DFT (LDA) gives Br2 In1 P2 V1 [P-6m2] (-2% uniaxial strain along [1-100]) an atomic volume of 22 Å³ per atom.
PET-OMAD-S (machine-learned potential) predicts that As4 B1 In4 P1 [I4mm] has a lowest q = 0 optical phonon frequency ν_opt (minus sign if imaginary) of -379.8 cm-1.